{"compound": "thermal atomic layer deposition of Ru on Ru(0001) using Ru(CH₂CHCHCH₂)(CO)₃, HI and H₂, pulsed in that order", "system": "doses: 10 Pa for 2 s then 100 Pa for 10 s then 100 Pa for 10 s, with 5 s purges", "method": "a mean-field microkinetic model on optB88-vdW//rev-vdW-DF2 (worse than guessing on published processes)", "remark": "this model missed its lab check; the precursor already loosens a ligand as it lands; the model has no sink for the precursor's carbon, so any that stays limits growth; no growth of Ru, with solid C favoured; that may be false, as this functional puts deposition too far uphill; not yet steady", "net Ru growth per cycle (100 °C) [atoms/nm²]": 0.0056}